DFT results

Compound & Symmetry & System & Theory & Highest long-lived on-site d-electron moment in the paramagnetic (PM) phase [Bohr magnetons] & Instantaneous d-shell moment (maximum over sites) [Bohr magnetons] & Quasiparticle mass enhancement \\
\hline
lanthanum nickel copper silicide La$_{2}$NiCuSi$_{4}$ & Amm2 & under biaxial strain of +1.2% in the (001) plane & PBEsol+DMFT & 0.024 & 0.984 & 1.046 \\
copper cobalt sulfide Cu$_{2}$CoS$_{3}$ & Pmmn & uniaxial strain ∥ [001]: -0.5% & PBEsol+DMFT & 0.238 & 1.524 & 1.249 \\